{"formula": "Ge2SiC", "sg": "P-4m2", "case": "Sb substituting for Ge, 1 in 16", "xc": "LDA", "density of states within about 0.4 eV of the Fermi level [states/eV per atom]": 0.134}
{"formula": "MnFe2Ni5", "sg": "C222", "case": "neutral Va_Fe, 32 atoms per supercell", "xc": "r2SCAN", "density of states within about 0.4 eV of the Fermi level [states/eV per atom]": 0.668, "spin polarisation near the Fermi level [%]": -55.50, "net spin moment of the cell [μB]": 48.83, "largest spin moment on one atom [μB]": 3.497}
{"formula": "Cu3P", "sg": "P-3c1", "xc": "PBE", "density of states within about 0.4 eV of the Fermi level [states/eV per atom]": 0.157}
{"formula": "anti-Th3P4-type La4Sb3", "xc": "r2SCAN", "density of states within about 0.4 eV of the Fermi level [states/eV per atom]": 0.925}
{"formula": "Ba2Ag2CS", "sg": "P-6m2", "xc": "PBE", "density of states within about 0.4 eV of the Fermi level [states/eV per atom]": 0.201}
{"formula": "CsScBr2Cl", "sg": "P4/mmm", "xc": "PBE", "density of states within about 0.4 eV of the Fermi level [states/eV per atom]": 0.610, "shear modulus (Hill average) [GPa]": 16.47, "Young's modulus (Hill average) [GPa]": 41.53, "highest zone-centre vibration of the computed cell [cm⁻¹]": 266.2}
{"formula": "MoReS2Te2", "sg": "Imm2", "xc": "LDA", "density of states within about 0.4 eV of the Fermi level [states/eV per atom]": 0.405}
{"formula": "TaMoS2Se2", "sg": "P3m1", "xc": "vdW-DF-C09", "remark": "doubtful", "density of states within about 0.4 eV of the Fermi level [states/eV per atom]": 0.356}